Calculated properties

Within r²SCAN, In$_{3}$GaAsSb$_{3}$ in R3m, #160 (remark: without LO-TO splitting) is found to have an ω$_{max}$(Γ) of 213 cm-1.
Within r²SCAN, the niobium tin platinum sulfide NbSn$_{2}$PtS$_{8}$ in P2/m, #10 is found to have a density of states within about 0.4 eV of the Fermi energy of 0.274 states/eV per atom.